First-principles data

hybrid DFT (HSE06) gives the (010) surface of Ca6Pt5Ag (Cmmm) (14.6 Å film) an electron work function of 2.88 eV. DFT (LDA) predicts that a film with its surfaces parallel to the (001) planes of ScZrBi (thickness ≈ 8 Å, indices referred to the ordered cell) has an electron work function of 3.21 eV. r2SCAN+SOC gives a Ba2Ir2BGe2(010) slab (C2/m) (film 8.6 angstroms in thickness) an electron work function of 3.53 eV. DFT-PBEsol gives a Bf-TiB(100) slab (film 4.9 angstroms in thickness) an electron work function of 3.92 eV. hybrid DFT (HSE06) predicts that a ZrTaW2C4(100) slab (P21/m) (film 11.9 angstroms in thickness) has an electron work function of 4.79 eV. HSE12 gives a (110) film of Sc3RuAg2 (about 9 Å thick (on the ordered crystal's own axes)) an electron work function of 3.65 eV. hybrid DFT (HSE06) predicts that a LaNi9In2(100) slab (P4/mbm) (film 12.3 angstroms in thickness) (remark: doubtful) has an electron work function of 3.98 eV. DFT-PBEsol predicts that the (100) surface of MgPd8 (I4/mmm) (4.1 Å film) has an electron work function of 4.68 eV. r2SCAN+rVV10 gives a MoNi2(001) slab (I4/mmm) (film 5.4 angstroms in thickness) an electron work function of 4.08 eV. N12 predicts that a MnPd4(110) slab (I4/m) (film 12.9 angstroms in thickness) (remark: not the ground state) has an electron work function of 4.48 eV. DFT (r2SCAN) gives a Sc3Se(100) slab (I-4) (film 11.0 angstroms in thickness) an electron work function of 2.90 eV. hybrid DFT (HSE06) gives a Ti4CN3(110) slab (P2/c) (film 7.6 angstroms in thickness) an electron work function of 2.63 eV. WC predicts that a Ba2PtAs2(010) slab (C2/m) (film 8.5 angstroms in thickness) has an electron work function of 2.35 eV. r2SCAN+rVV10 gives a TiCo(100) slab (Pnma) (film 13.0 angstroms in thickness) an electron work function of 3.47 eV. DFT-PBEsol gives a Ti4GaGeN2(11-20) slab (P-6m2) (film 6.0 angstroms in thickness) an electron work function of 3.55 eV. hybrid DFT (HSE06) gives the (11-20) surface of NbAuAl (P-6m2) (6.6 Å film) (remark: doubtful: the smearing may have much effect on the result) an electron work function of 4.77 eV. DFT-PBEsol gives the (110) surface of W2MoCo3 (Pmm2) (6.4 Å film) an electron work function of 4.97 eV. r2SCAN+SOC gives a TaZn3(10-10) slab (P63/mmc) (film 11.9 angstroms in thickness) an electron work function of 4.46 eV. SOGGA gives a (100) film of Sc4SiPS2 (about 10 Å thick, with Lu for the outermost Sc) an electron work function of 3.49 eV. DFT-PBEsol predicts that the (100) surface of CeTiGe (I4/mmm) (4.0 Å film) has an electron work function of 3.11 eV. AM05 predicts that a LiReO3(11-20) slab (R3c) (film 5.1 angstroms in thickness) has an electron work function of 3.68 eV. DFT (r2SCAN) predicts that a Cu3Au-type VPt3(311) slab (film 5.8 angstroms in thickness) (remark: doubtful) has an electron work function of 4.93 eV. BEEF-vdW predicts that an IrRhAl2(110) slab (Fm-3m) (film 6.3 angstroms in thickness) has an electron work function of 5.08 eV. hybrid DFT (HSE06) predicts that a Zr2BN(001) slab (Cmcm) (film 8.0 angstroms in thickness) has an electron work function of 3.09 eV. EV93 gives an Y2SnC(11-20) slab (P63/mmc) (film 5.4 angstroms in thickness) an electron work function of 2.43 eV. DFT-PBEsol predicts that the (100) surface of La2ScTe2S2 (I4/mmm) (11.9 Å film) has an electron work function of 3.23 eV. r2SCAN+rVV10 gives the (110) surface of IrCo2Al (P4/mmm) (5.5 Å film) an electron work function of 4.62 eV. r2SCAN+rVV10 predicts that a SrCo2GeN(100) slab (Cmcm) (film 7.8 angstroms in thickness) has an electron work function of 3.73 eV. SOGGA gives the (100) surface of HfTi2N2 (Immm) (9.3 Å film) an electron work function of 3.25 eV. optB88-vdW gives a Sr3Al2Ge4(110) slab (C2/m) (film 7.9 angstroms in thickness) an electron work function of 3.13 eV. DFT (r2SCAN) predicts that a BaZn2Al5(100) slab (Immm) (film 8.5 angstroms in thickness) has an electron work function of 3.71 eV. DFT-PBEsol gives the (010) surface of Sr2ZnAl3 (Cm) (11.7 Å film) an electron work function of 3.34 eV.